Calculated properties

formula & case & functional & remark & result \\
\hline
decomposition of surface-bound SiH$_{2}$Cl$_{2}$ to surface-bound SiHCl$_{2}$ and hydrogen adatom on Mo(321) & - & RPBE//rev-vdW-DF2 & not checked against measurements & reaction energy (each species adsorbed separately) -2.62 eV \\
the reaction CHNC(CH3)NC* + O* → CNC(CH3)NC* + OH* on Ru(10-15) & - & RPBE//rev-vdW-DF2 & not checked against measurements & reaction energy (each species adsorbed separately) -0.21 eV \\
reaction Si2H6* → 2 SiH3* on Si-terminated C54-TiSi2(111) precovered with 3.7 N(CH3)2 per nm² & 1.36 nm² of surface per periodic cell & RPBE//rev-vdW-DF2 & not checked against measurements; an adsorbed state may be short-lived; it may split as it lands & reaction energy (each species adsorbed separately) 0.97 eV \\
a-SiO$_{2}$ with a surface OH coverage of 4.1 per nm² & reaction C2H3O2* + NH3 → AcOH + NH2* at a full inhibitor layer of acetic acid (bound by AcOH + OH* → C2H3O2* + H2O; 3.4 per nm²), cell footprint 1.45 nm² & r2SCAN+rVV10 & this method missed its lab check on layers' densities and losses; one patch of a glass that a learned potential made; the slab has a lower form & reaction energy (from the separated reactants to the adsorbed products) -0.11 eV; reaction energy (from the separated reactants to the separated products) 0.49 eV; desorption energy of the gaseous product 0.61 eV \\
a-AlN & reaction Al-N + HBr → Al-Br + H-N of one molecule with one Al-N bond, attack at the Al of one AlN4 unit, 1.87 Å bond taken as typical, leaving N shared by 3 Al at 110° and 114° to this bond & rev-vdW-DF2 on r2SCAN+rVV10 geometries & the same calculation in r2SCAN+rVV10 missed its lab check on reaction energies; a learned potential made the glass; other bonds change too; the search is unsure in glasses with a metal; the molecule falls apart with no barrier; the attacked bond doesn't fully break & reaction energy (from the free gas and the empty glass, negative if favourable) 3.56 eV \\
surface reaction CH$_{3}$CHCHC_ads → CH$_{2}$CHCHC_ads + H_ads on NiAl(110), Al/Ni termination & - & rev-vdW-DF2 & not checked against measurements & reaction energy (each species adsorbed separately) 0.37 eV \\
surface reaction Ir(CH$_{2}$CHCH$_{2}$)(CH$_{2}$CHCH)_ads → Ir(CH$_{2}$CHCH$_{2}$)_ads + CH$_{2}$CHCH_ads over Ir(111) & - & rev-vdW-DF2 & this method puts whole depositions too far uphill & reaction energy (each species adsorbed separately) 0.07 eV \\
reaction IrCp(CO)2* → IrCp(CO)* + CO* on Al/Ir-terminated IrAl(110) & - & optB88-vdW//rev-vdW-DF2 & this method puts whole depositions too far uphill & reaction energy (each species adsorbed separately) -0.64 eV \\
the reaction Ti(NH)Br2* → Ti(HBr)NBr* on N/Ti-terminated TiN(100) & - & optB88-vdW//rev-vdW-DF2 & this method puts whole depositions too far uphill & reaction energy (each species adsorbed separately) 2.80 eV \\
the reaction CHC* → CH* + C* on Al-terminated Al3Ti(110) & - & rev-vdW-DF2 & not checked against measurements & reaction energy (each species adsorbed separately) 0.39 eV \\
reaction Cu(cod)* → Cu(cyclo[CH2CH2CHCHCH2CHCHCH])* + H* on Cu(111) & cod: 1,5-cyclooctadiene & optB88-vdW//rev-vdW-DF2 & this method puts whole depositions too far uphill & reaction energy (each species adsorbed separately) 0.91 eV \\
dimer-reconstructed Si(100)-(2×1) surface with each dimer atom capped by one Cl & etch step Cl(g) → Cl (on its neighbour Si), with the surface's Ge-Si (the named bond) parted (the first reaction of Cl• near the Ge-Si dimer bond of (*Si)2(*SiCl)GeCl; Ge in place of the reacting Si atom), simulation cell with a 1.18 nm² cross-section parallel to the surface & RPBE//r2SCAN+rVV10 & not checked against measurements; the path was followed in a higher electronic state; without the halogen atom's spin-orbit coupling & reaction energy (from the separated reactants to the product) -0.88 eV \\
reaction RhCp(CO)* → Rh(Cp)* + CO* on Rh(111) & - & RPBE//rev-vdW-DF2 & this method puts whole depositions too far uphill & reaction energy (each species adsorbed separately) -0.66 eV \\
reaction Mo((CH3)3CNH)((CH3)3CN)(NH3)* → Mo((CH3)3CN)(NH3)* + (CH3)3CNH* on Mo/N-terminated β-Mo2N(001) & - & rev-vdW-DF2 & this method puts whole depositions too far uphill; the program warned about an electronic state & reaction energy (each species adsorbed separately) 0.66 eV \\